- rhombohedral Zr2WTi3 intermetallic (R-3m): rev-vdW-DF2 V/N 18.6 Å³/atom
- orthorhombic CdHg4Se3Te2 (Imm2), +1.6% equibiaxial strain in (001): SOGGA V/N 30.9 Å³/atom
- tetragonal Hf2MoRu intermetallic (P4/mmm): DFT-r2SCAN V/N 17.4 Å³/atom
- orthorhombic VWRhPt intermetallic (Pmmm): DFT-PBEsol V/N 14.1 Å³/atom
- trigonal Y3PS2 (P-3m1): PET-OMat-S (machine-learned potential) V/N 21.7 Å³/atom
- Li3SbS4 (P-43m), +0.5% biaxial strain in the (001) plane: DFT-PBEsol V/N 21.3 Å³/atom
- tetragonal CdSiN2 (I-42d), -1.2% equibiaxial strain in (001): DFT-r2SCAN V/N 11.7 Å³/atom
- tetragonal AuCu5Sn2 intermetallic (I4/mmm): optPBE-vdW V/N 15.9 Å³/atom
- monoclinic BaSr2NiO4 (barium strontium nickel oxide) (C2/c): PET-OMat-S (machine-learned potential) V/N 17.1 Å³/atom
- tetragonal TaNi5Al4 intermetallic (P4/mmm): MS0 V/N 12.1 Å³/atom
- orthorhombic Cd2Hg2SeTe3 (Pmm2): Stillinger-Weber (force field) V/N 32.3 Å³/atom
- orthorhombic VNbN2 (vanadium niobium nitride) (Pmm2): r2SCAN+SOC V/N 9.7 Å³/atom
- rhombohedral SrCoF6 (strontium cobalt fluoride) (R-3m): r2SCAN+rVV10 V/N 12.4 Å³/atom
- cubic Sr3MgO (strontium magnesium oxide) (Pm-3m): r2SCAN+D3(BJ) V/N 29.5 Å³/atom
- orthorhombic TiNbGe (titanium niobium germanide) (Ima2): optB86b-vdW V/N 16.6 Å³/atom
- NaAuC2 (C2/m): DFT-r2SCAN V/N 18.1 Å³/atom
- tetragonal Au5InSb (gold indium antimonide) (P4/mmm): DFT-HSE06 V/N 20.3 Å³/atom
- rhombohedral Pb3GeS4 (R-3m): DFT-HSE06 V/N 24.8 Å³/atom
- cubic ZrNbV4 intermetallic (F-43m), uniaxial strain ε = -0.5% along [111]: PET-OMAD-S (machine-learned potential) V/N 15.3 Å³/atom
- tetragonal SrAl2PtPb intermetallic (I4mm): r2SCAN+SOC V/N 22.8 Å³/atom
- rhombohedral BeCd4SeTe4 (R3m): PET-OMAD-S+D3(BJ) (machine-learned potential) V/N 29.4 Å³/atom
- orthorhombic Re2S2TeSe (Imm2): vdW-DF3-opt1 V/N 20.0 Å³/atom
- monoclinic MgZnHfTiN4 (P2/m), -1.2% equibiaxial strain in (001): DFT-PBEsol V/N 10.2 Å³/atom
- orthorhombic MoRu3 intermetallic (Pmm2): DFT-r2SCAN V/N 14.0 Å³/atom